Relaxed structures from a DFT study of Ni substituting for Al at the coincidence interface of RuAl(110) with Ti-terminated TiN(111)

They can include metastable forms and reference structures, such as a clean host or a free molecule. Learned potentials proposed many of the starting structures, and made any amorphous part.

A periodic cell (Al77N63NiRu78Ti84), relaxed in r2SCAN with the first 68 atoms held:
303
Lattice="-2.9827 8.4365 0 -17.8964 -4.2182 0 0.049 0.2962 22.4024" pbc="T T T"
N -12.57 -0.913 18.349
N -15.535 -0.338 18.343
N -14.607 4.693 18.337
N -14.542 -3.151 18.364
N -17.485 -2.55 18.403
N -9.612 -1.518 18.416
N -18.515 0.248 18.357
N -7.617 0.705 18.439
N -10.617 1.309 18.4
N -13.598 1.882 18.378
N -16.556 2.457 18.387
N -19.497 3.048 18.406
N -8.658 3.514 18.415
N -11.647 4.104 18.364
N -3.623 5.074 18.389
N -6.622 5.694 18.447
N -4.571 7.875 18.431
N -4.587 0.071 18.464
N -2.596 2.283 18.455
N -5.631 2.909 18.454
N -9.627 6.313 18.472
Ti -12.896 -2.577 19.523
Ti -15.791 -1.997 19.533
Ti -11.995 2.434 19.497
Ti -0.883 2.808 19.515
Ti -14.958 3.036 19.514
Ti -12.997 5.222 19.54
Ti -4.922 6.165 19.546
Ti -7.98 -0.923 19.558
Ti -10.929 -0.317 19.562
Ti -13.887 0.222 19.587
Ti -2.849 0.608 19.623
Ti -16.855 0.752 19.596
Ti -5.904 1.201 19.615
Ti -8.972 1.828 19.593
Ti -3.946 3.429 19.582
Ti -17.883 3.623 19.553
Ti -7.011 4.033 19.61
Ti -10.038 4.619 19.611
Ti -1.94 5.539 19.564
Ti -7.95 6.827 19.589
Ti -2.895 8.449 19.572
Ru -15.34 4.634 21.64
Ru -18.453 4.808 21.649
Ru -12.335 0.42 21.672
Ru -9.36 0.365 21.673
Ru -15.378 0.53 21.69
Ru -18.414 0.641 21.697
Ru -0.652 0.641 21.748
Ru -12.19 4.625 21.726
Ru -3.452 4.836 21.716
Ru -6.486 0.363 21.788
Ru -9.165 4.659 21.817
Ru -6.302 4.822 21.774
Al -10.859 -1.746 21.929
Al -13.932 -1.593 21.899
Al -17.003 -1.483 21.92
Ru -3.638 0.549 21.852
Al -13.752 2.548 21.922
Al -10.732 2.527 21.921
Al -16.845 2.63 21.941
Al -7.798 2.546 21.99
Al -4.996 2.647 22.024
Al -2.088 2.718 21.974
Al -19.919 2.755 21.967
Al -10.791 6.669 22.092
Al -4.99 6.977 22.1
Al -7.888 6.814 22.215
Al -16.956 -3.95 1.538
Ru -15.448 -1.878 1.534
Ru -12.425 -1.934 1.527
Al -16.938 0.248 1.509
Al -13.91 0.189 1.492
Al -10.907 0.158 1.51
Ru -15.4 2.31 1.542
Al -16.92 4.437 1.492
Al -13.89 4.382 1.505
Al -2.034 4.486 1.548
Ru -9.429 -1.96 1.603
Ru -18.446 -1.839 1.588
Al -7.955 0.176 1.605
Al -2.047 0.271 1.629
Ru -12.385 2.274 1.556
Ru -9.414 2.28 1.601
Ru -6.462 2.313 1.647
Ru -18.428 2.365 1.563
Ru -3.512 2.357 1.635
Al -10.884 4.367 1.6
Al -4.967 4.455 1.627
Ru -3.509 6.603 1.642
Al -5.013 0.221 1.683
Al -7.9 4.408 1.667
Ru -9.439 6.496 1.736
Ru -6.459 6.569 1.742
Al -13.927 -1.902 3.646
Ru -15.425 0.211 3.607
Ru -12.42 0.197 3.615
Ru -18.41 4.44 3.64
Ru -15.416 4.421 3.62
Al -16.922 -1.888 3.68
Al -10.938 -1.912 3.684
Ru -18.423 0.224 3.652
Ru -9.441 0.197 3.676
Ru -0.511 0.233 3.703
Al -19.898 2.337 3.731
Al -16.921 2.324 3.662
Al -13.919 2.31 3.658
Al -10.925 2.308 3.706
Al -2.012 2.334 3.749
Ru -12.43 4.408 3.665
Ru -9.439 4.416 3.737
Ru -3.489 4.448 3.721
Ru -6.472 0.206 3.753
Ru -3.492 0.227 3.765
Al -7.95 2.316 3.765
Al -4.98 2.329 3.786
Ru -6.455 4.438 3.76
Al -10.953 6.527 3.782
Al -7.953 6.542 3.842
Al -4.965 6.554 3.817
Al -16.924 0.198 5.705
Al -13.932 0.211 5.675
Al -10.931 0.227 5.732
Al -16.909 4.425 5.737
Ru -18.392 -1.923 5.827
Ru -15.415 -1.913 5.763
Ru -12.428 -1.89 5.766
Ru -9.461 -1.88 5.838
Al -7.964 0.228 5.833
Ru -18.4 2.305 5.81
Ru -15.432 2.319 5.761
Ru -12.446 2.337 5.777
Ru -9.456 2.346 5.847
Al -19.891 4.416 5.796
Al -13.934 4.437 5.751
Al -10.962 4.444 5.806
Al -1.997 4.415 5.802
Al -4.969 0.218 5.89
Al -1.981 0.205 5.859
Ru -6.472 2.332 5.903
Ru -3.484 2.305 5.894
Al -7.965 4.445 5.86
Al -4.969 4.426 5.865
Ru -3.472 6.531 5.886
Ru -9.464 6.557 5.903
Ru -6.462 6.55 5.921
Al -13.89 -1.904 7.834
Ru -15.43 0.184 7.773
Ru -12.447 0.257 7.775
Al -13.986 2.346 7.848
Al -16.868 -1.958 7.895
Al -10.947 -1.86 7.91
Ru -18.373 0.163 7.879
Ru -9.473 0.276 7.91
Al -16.917 2.305 7.893
Al -11.002 2.385 7.911
Ru -18.385 4.398 7.885
Ru -15.427 4.441 7.869
Ru -12.472 4.473 7.912
Ru -6.471 0.249 7.991
Ru -0.505 0.161 8
Al -19.861 2.281 7.969
Al -4.965 2.314 8.028
Al -1.946 2.288 7.976
Al -7.998 2.368 8.01
Ru -6.492 4.444 7.988
Ru -3.463 4.401 7.973
Ru -9.502 4.48 7.955
Al -4.954 6.509 8.025
Al -10.979 6.595 8.002
Al -7.972 6.57 8.023
Ru -3.403 0.196 8.057
Al -13.95 0.236 9.697
Al -16.849 0.071 9.82
Al -11.052 0.373 9.818
Al -16.845 4.404 9.891
Al -14.038 4.503 9.923
Al -4.919 0.206 10.032
Al -7.995 0.355 9.983
Al -19.75 4.333 9.954
Al -1.905 4.292 9.953
Al -4.994 4.412 9.986
Al -11.106 4.517 9.994
Al -8.101 4.485 9.997
Ru -15.222 -1.93 10.058
Ru -12.375 -1.755 10.123
Ru -15.537 2.23 10.143
Ru -12.673 2.388 10.095
Ru -18.23 -2.048 10.169
Ru -9.494 -1.752 10.241
Ni -1.873 0.061 10.211
Ru -18.389 2.21 10.189
Ru -3.355 2.238 10.229
Ru -9.652 2.413 10.184
Ru -3.433 6.422 10.21
Ru -6.455 6.517 10.217
Ru -9.504 6.623 10.236
Ru -6.497 2.407 10.276
Ti -12.951 -2.583 12.299
Ti -16.009 -1.993 12.288
Ti -13.887 0.227 12.322
Ti -3.035 0.599 12.34
Ti -11.798 2.436 12.303
Ti -1.044 2.829 12.327
Ti -14.825 3.022 12.304
Ti -3.946 3.419 12.347
Ti -17.899 3.63 12.333
Ti -12.864 5.227 12.32
Ti -2.005 5.737 12.338
Ti -4.981 6.29 12.301
Ti -7.945 6.826 12.314
Ti -7.922 -1.066 12.351
Ti -10.871 -0.458 12.355
Ti -16.915 0.895 12.368
Ti -5.95 1.195 12.392
Ti -8.837 1.833 12.373
Ti -6.872 4.023 12.398
Ti -9.841 4.621 12.418
Ti -3.077 8.471 12.381
N -14.27 -1.452 13.448
N -12.209 0.741 13.44
N -16.265 -3.663 13.456
N -11.237 -2.086 13.474
N -17.266 -0.819 13.478
N -9.239 0.136 13.496
N -1.372 1.167 13.502
N -15.215 1.362 13.466
N -4.306 1.767 13.537
N -18.218 1.982 13.52
N -10.188 2.951 13.548
N -13.178 3.54 13.498
N -2.341 4.009 13.504
N -16.209 4.146 13.458
N -5.276 4.59 13.525
N -8.236 5.171 13.534
N -11.218 5.746 13.513
N -3.325 6.809 13.548
N -6.279 -0.471 13.56
N -7.227 2.362 13.575
N -6.298 7.395 13.557
Ti -14.59 -3.134 14.641
Ti -17.562 -2.521 14.686
Ti -9.572 -1.545 14.698
Ti -12.573 -0.931 14.672
Ti -15.572 -0.321 14.665
Ti -18.569 0.301 14.696
Ti -7.612 0.676 14.742
Ti -10.567 1.274 14.689
Ti -13.542 1.861 14.655
Ti -2.644 2.295 14.717
Ti -16.535 2.491 14.676
Ti -19.528 3.116 14.702
Ti -11.564 4.093 14.723
Ti -14.565 4.699 14.672
Ti -3.641 5.134 14.71
Ti -6.614 5.709 14.722
Ti -9.572 6.297 14.73
Ti -4.631 7.927 14.742
Ti -4.636 0.086 14.76
Ti -5.603 2.895 14.754
Ti -8.569 3.498 14.764
N -12.907 -2.606 15.906
N -15.884 -2.004 15.921
N -10.921 -0.391 15.933
N -13.902 0.206 15.908
N -16.882 0.806 15.925
N -11.911 2.413 15.933
N -14.895 3.013 15.914
N -17.876 3.625 15.929
N -12.909 5.235 15.935
N -7.931 -0.99 15.978
N -2.97 0.623 15.988
N -5.944 1.224 16.003
N -8.927 1.82 15.977
N -0.978 2.822 15.951
N -3.962 3.429 15.979
N -6.941 4.042 15.997
N -9.923 4.642 15.979
N -1.971 5.637 15.954
N -4.956 6.248 15.984
N -7.932 6.849 16.001
N -2.965 8.451 15.957
Ti -14.214 -1.465 17.144
Ti -13.266 3.557 17.148
Ti -11.24 -2.057 17.171
Ti -17.207 -0.876 17.165
Ti -6.28 -0.45 17.239
Ti -9.28 0.164 17.213
Ti -12.26 0.759 17.182
Ti -1.291 1.139 17.225
Ti -15.222 1.345 17.189
Ti -18.197 1.922 17.197
Ti -7.27 2.355 17.239
Ti -10.271 2.962 17.19
Ti -2.312 3.94 17.204
Ti -16.231 4.163 17.154
Ti -5.303 4.565 17.235
Ti -19.194 4.759 17.192
Ti -11.268 5.78 17.222
Ti -3.269 6.755 17.212
Ti -6.265 7.377 17.242
Ti -4.267 1.753 17.269
Ti -8.295 5.193 17.257

A periodic cell (Al77N63NiRu78Ti84), relaxed in r2SCAN with the first 68 atoms held:
303
Lattice="-2.9827 8.4365 0 -17.8964 -4.2182 0 0.049 0.2962 22.4024" pbc="T T T"
N -12.57 -0.913 18.349
N -15.535 -0.338 18.343
N -14.607 4.693 18.337
N -14.542 -3.151 18.364
N -17.485 -2.55 18.403
N -9.612 -1.518 18.416
N -18.515 0.248 18.357
N -7.617 0.705 18.439
N -10.617 1.309 18.4
N -13.598 1.882 18.378
N -16.556 2.457 18.387
N -19.497 3.048 18.406
N -8.658 3.514 18.415
N -11.647 4.104 18.364
N -3.623 5.074 18.389
N -6.622 5.694 18.447
N -4.571 7.875 18.431
N -4.587 0.071 18.464
N -2.596 2.283 18.455
N -5.631 2.909 18.454
N -9.627 6.313 18.472
Ti -12.896 -2.577 19.523
Ti -15.791 -1.997 19.533
Ti -11.995 2.434 19.497
Ti -0.883 2.808 19.515
Ti -14.958 3.036 19.514
Ti -12.997 5.222 19.54
Ti -4.922 6.165 19.546
Ti -7.98 -0.923 19.558
Ti -10.929 -0.317 19.562
Ti -13.887 0.222 19.587
Ti -2.849 0.608 19.623
Ti -16.855 0.752 19.596
Ti -5.904 1.201 19.615
Ti -8.972 1.828 19.593
Ti -3.946 3.429 19.582
Ti -17.883 3.623 19.553
Ti -7.011 4.033 19.61
Ti -10.038 4.619 19.611
Ti -1.94 5.539 19.564
Ti -7.95 6.827 19.589
Ti -2.895 8.449 19.572
Ru -15.34 4.634 21.64
Ru -18.453 4.808 21.649
Ru -12.335 0.42 21.672
Ru -9.36 0.365 21.673
Ru -15.378 0.53 21.69
Ru -18.414 0.641 21.697
Ru -0.652 0.641 21.748
Ru -12.19 4.625 21.726
Ru -3.452 4.836 21.716
Ru -6.486 0.363 21.788
Ru -9.165 4.659 21.817
Ru -6.302 4.822 21.774
Al -10.859 -1.746 21.929
Al -13.932 -1.593 21.899
Al -17.003 -1.483 21.92
Ru -3.638 0.549 21.852
Al -13.752 2.548 21.922
Al -10.732 2.527 21.921
Al -16.845 2.63 21.941
Al -7.798 2.546 21.99
Al -4.996 2.647 22.024
Al -2.088 2.718 21.974
Al -19.919 2.755 21.967
Al -10.791 6.669 22.092
Al -4.99 6.977 22.1
Al -7.888 6.814 22.215
Al -16.955 -3.953 1.535
Ru -15.447 -1.88 1.534
Ru -12.422 -1.936 1.527
Al -16.936 0.245 1.507
Al -13.908 0.187 1.492
Al -10.905 0.156 1.511
Ru -15.398 2.308 1.542
Al -16.916 4.435 1.489
Al -13.887 4.379 1.507
Al -2.034 4.483 1.546
Ru -9.427 -1.964 1.604
Ru -18.445 -1.842 1.588
Al -7.955 0.174 1.606
Al -2.048 0.267 1.627
Ru -12.383 2.271 1.556
Ru -9.413 2.277 1.602
Ru -6.462 2.311 1.648
Ru -18.426 2.361 1.562
Ru -3.512 2.355 1.635
Al -10.883 4.365 1.603
Al -4.97 4.452 1.628
Ru -3.51 6.599 1.64
Al -5.017 0.217 1.682
Al -7.902 4.405 1.669
Ru -9.441 6.492 1.738
Ru -6.462 6.565 1.742
Al -13.923 -1.906 3.644
Ru -18.421 0.222 3.647
Ru -15.423 0.207 3.606
Ru -12.418 0.193 3.615
Ru -18.404 4.436 3.633
Ru -15.411 4.417 3.62
Al -16.921 -1.892 3.68
Al -10.933 -1.915 3.685
Ru -9.44 0.196 3.681
Ru -0.512 0.23 3.697
Al -19.896 2.334 3.725
Al -16.917 2.32 3.661
Al -13.914 2.306 3.659
Al -10.923 2.305 3.709
Al -2.013 2.329 3.745
Ru -12.424 4.405 3.672
Ru -9.44 4.413 3.743
Ru -3.492 4.444 3.717
Ru -6.474 0.204 3.757
Ru -3.495 0.219 3.762
Al -7.951 2.312 3.771
Al -4.981 2.324 3.788
Ru -6.458 4.43 3.763
Al -10.951 6.524 3.788
Al -7.957 6.536 3.845
Al -4.968 6.548 3.814
Al -16.922 0.193 5.705
Al -13.927 0.207 5.675
Al -10.928 0.223 5.734
Al -16.904 4.418 5.734
Ru -18.394 -1.924 5.822
Ru -15.409 -1.916 5.759
Ru -12.425 -1.896 5.765
Ru -9.458 -1.885 5.843
Al -7.961 0.223 5.838
Al -1.987 0.197 5.842
Ru -18.398 2.298 5.805
Ru -15.429 2.312 5.76
Ru -12.44 2.334 5.782
Al -19.876 4.412 5.774
Al -13.929 4.432 5.753
Al -10.948 4.443 5.827
Al -1.994 4.408 5.797
Al -4.98 0.214 5.881
Ru -9.457 2.346 5.857
Ru -6.472 2.333 5.91
Ru -3.483 2.305 5.891
Al -7.97 4.438 5.877
Al -4.979 4.422 5.873
Ru -9.462 6.545 5.915
Ru -6.464 6.528 5.92
Ru -3.47 6.518 5.873
Al -13.885 -1.912 7.834
Ru -15.424 0.176 7.772
Ru -12.442 0.251 7.776
Al -13.982 2.338 7.848
Al -16.857 -1.963 7.889
Al -10.946 -1.872 7.909
Ru -18.377 0.144 7.879
Ru -0.459 0.146 7.928
Ru -9.476 0.263 7.912
Al -16.916 2.29 7.892
Al -10.993 2.384 7.918
Ru -18.373 4.387 7.881
Ru -15.419 4.431 7.868
Ru -12.461 4.464 7.915
Ru -6.478 0.236 8.006
Ru -3.452 0.185 7.996
Al -19.853 2.258 7.97
Al -4.971 2.311 8.029
Al -1.948 2.261 7.985
Al -8.002 2.354 8.018
Ru -6.541 4.436 8.044
Ru -3.47 4.383 7.958
Ru -9.461 4.473 8.023
Al -4.959 6.491 8.011
Al -10.974 6.579 8.002
Al -7.974 6.557 8.037
Al -13.946 0.221 9.697
Al -16.84 0.063 9.819
Al -11.045 0.37 9.82
Al -19.747 4.321 9.943
Al -1.919 4.288 9.949
Al -16.836 4.39 9.891
Al -14.03 4.492 9.922
Al -1.84 0.095 10.003
Al -4.919 0.201 10.028
Al -8.01 0.352 9.99
Al -4.998 4.407 9.99
Al -11.106 4.512 10.004
Ru -15.212 -1.95 10.063
Ru -12.365 -1.765 10.122
Ru -15.527 2.218 10.142
Ru -12.668 2.372 10.091
Ru -18.199 -2.032 10.166
Ru -9.493 -1.76 10.231
Ru -18.381 2.203 10.198
Ru -9.629 2.43 10.185
Ru -6.514 2.4 10.24
Ni -8.075 4.507 10.19
Ru -3.422 6.4 10.212
Ru -6.473 6.5 10.224
Ru -9.494 6.611 10.232
Ru -3.383 2.238 10.27
Ti -12.952 -2.582 12.299
Ti -16.006 -1.988 12.292
Ti -7.915 -1.073 12.337
Ti -13.886 0.23 12.323
Ti -11.796 2.439 12.297
Ti -1.045 2.825 12.341
Ti -14.825 3.022 12.305
Ti -17.894 3.629 12.333
Ti -12.858 5.225 12.318
Ti -2.003 5.737 12.348
Ti -4.986 6.311 12.304
Ti -7.951 6.829 12.317
Ti -10.874 -0.459 12.355
Ti -3.068 0.618 12.378
Ti -16.917 0.893 12.368
Ti -5.964 1.207 12.376
Ti -8.839 1.829 12.357
Ti -3.96 3.438 12.365
Ti -6.896 4.045 12.356
Ti -9.817 4.611 12.392
Ti -3.06 8.468 12.401
N -12.208 0.743 13.438
N -16.26 -3.662 13.461
N -11.235 -2.087 13.471
N -14.268 -1.45 13.45
N -17.267 -0.817 13.484
N -9.241 0.133 13.49
N -1.372 1.171 13.511
N -15.214 1.362 13.467
N -4.316 1.773 13.546
N -18.215 1.983 13.525
N -10.185 2.953 13.543
N -13.175 3.54 13.494
N -2.341 4.01 13.507
N -16.207 4.147 13.458
N -5.288 4.604 13.518
N -8.237 5.172 13.54
N -11.211 5.742 13.504
N -6.286 -0.467 13.553
N -7.23 2.37 13.56
N -3.324 6.809 13.555
N -6.304 7.394 13.567
Ti -14.587 -3.134 14.642
Ti -17.565 -2.52 14.687
Ti -9.57 -1.545 14.694
Ti -12.572 -0.93 14.672
Ti -15.572 -0.32 14.667
Ti -18.569 0.303 14.7
Ti -7.615 0.676 14.731
Ti -10.567 1.275 14.688
Ti -13.538 1.863 14.653
Ti -2.646 2.299 14.72
Ti -16.533 2.493 14.677
Ti -19.525 3.116 14.708
Ti -11.559 4.092 14.718
Ti -14.565 4.701 14.671
Ti -3.644 5.137 14.712
Ti -6.61 5.711 14.723
Ti -9.579 6.3 14.731
Ti -4.634 7.933 14.745
Ti -4.646 0.087 14.763
Ti -5.613 2.894 14.752
Ti -8.567 3.496 14.755
N -12.905 -2.606 15.906
N -15.884 -2.003 15.922
N -10.919 -0.392 15.931
N -13.901 0.207 15.908
N -16.881 0.807 15.927
N -11.909 2.414 15.931
N -14.893 3.014 15.914
N -17.874 3.626 15.931
N -12.906 5.235 15.932
N -7.932 -0.99 15.976
N -2.974 0.625 15.991
N -5.95 1.227 16.002
N -8.926 1.821 15.973
N -0.979 2.823 15.954
N -3.968 3.432 15.979
N -6.943 4.043 15.995
N -9.923 4.642 15.976
N -1.972 5.638 15.956
N -4.958 6.25 15.986
N -7.936 6.849 16.001
N -2.966 8.452 15.959
Ti -14.212 -1.465 17.144
Ti -13.265 3.557 17.148
Ti -11.24 -2.057 17.17
Ti -17.206 -0.875 17.167
Ti -6.282 -0.449 17.236
Ti -9.279 0.163 17.21
Ti -12.26 0.76 17.182
Ti -1.291 1.14 17.228
Ti -15.222 1.345 17.189
Ti -18.197 1.922 17.198
Ti -7.271 2.355 17.238
Ti -10.272 2.962 17.187
Ti -2.314 3.942 17.206
Ti -16.231 4.162 17.155
Ti -5.304 4.564 17.236
Ti -19.194 4.759 17.193
Ti -11.268 5.78 17.222
Ti -3.271 6.755 17.212
Ti -6.267 7.378 17.243
Ti -4.268 1.755 17.269
Ti -8.296 5.193 17.256
